Q: What does DFT (r2SCAN) give for ZrRu3C [Pm-3m]?
A: The bulk modulus K is 277 GPa.

Task: estimate the linear response in r2SCAN result for Tc4C [R-3m] (spin-orbit: if heavy).
Answer: electron-phonon coupling constant 0.69

Q: What does DFT (r2SCAN) give for the (10-10) surface of Ni3Pt [P63/mmc]?
A: The surface energy is 1.9 J m-2.

Task: estimate the HSE06+D3 result for Ag2CdGeO4 [Pmn21].
Answer: calculated E_g (direct) 1.47 eV and ρ 6.59 g/cm³

Q: What does G₀W₀@r2SCAN (with r2SCAN's spin-orbit coupling added) give for Ca2OBr2 [P21/c]?
A: The calculated smallest direct gap from G0W0 with spin-orbit coupling is 6.33 eV and the calculated G₀W₀+SOC gap difference E_g(direct) − E_g(fundamental) is 0.02 eV.

Task: estimate the r2SCAN+U result for RhVO4 [Cmcm].
Answer: bulk modulus K 107 GPa

Task: estimate the anisotropic Eliashberg theory in r2SCAN result for TiNb2C3 [C2/m] (spin-orbit: if heavy).
Answer: T_c (anisotropic Eliashberg, r2SCAN, any SOC correction included) 8.2 K

Task: estimate the r2SCAN+D4 result for PtTe [R-3m].
Answer: ΔH_f -0.2 eV atom⁻¹

Task: estimate the DFT (r2SCAN) result for ScSnSbO6 [Cmmm].
Answer: magnetization M 0.0 μB/atom

In the lab, YCo2 (amorphous) shows a saturation moment per atom of 1.07 μB (per Co atom, extrapolated to 0 K).
Q: What does DFT (r2SCAN) give for cubic Laves phase YCo2?
A: The magnetization M is 0.7 μB/atom.

Q: What does DFT (r2SCAN) give for FeSi-type osmium monosilicide [P213]?
A: The modulus of rigidity is 88 GPa and the Young's modulus is 234 GPa.

Q: What does G₀W₀@r2SCAN (with r2SCAN's spin-orbit coupling added) give for NaLiCa4Sb2O2 [I4/mmm]?
A: The calculated smallest direct gap from G0W0 with spin-orbit coupling is 1.64 eV and the calculated G₀W₀+SOC gap difference E_g(direct) − E_g(fundamental) is 0.00 eV.

Q: What does rev-vdW-DF2 give for PbBiAuS3 [R3m]?
A: The ΔH_f is -0.3 eV atom⁻¹.

Task: estimate the DFT (r2SCAN) result for MoSi2N4 [P63/mmc].
Answer: atomic volume 10 Å³/atom

Task: estimate the Ziman's formula (on r2SCAN's electron-phonon coupling, with PBEsol's spin-orbit correction) result for tungsten phosphide [I41md].
Answer: (1/ρ)(dρ/dT) of the phonon-limited resistivity at 300 K in r2SCAN with any SOC correction 0.389 % per K

Task: estimate the G₀W₀@r2SCAN result for BiZn2AlTe2 [P3m1] (start: r²SCAN, carriers: holes).
Answer: G₀W₀ quasiparticle hole mass in the direction of smallest mass 0.11 m_0, one-shot GW effective mass of holes in the heaviest direction 5.99 m_0, assured G0W0 hole DOS effective mass 0.33 m_0, p-type Fermi surface complexity factor N_v*K* from G0W0 2.8 and assured Fermi surface complexity factor for holes from G0W0 2.8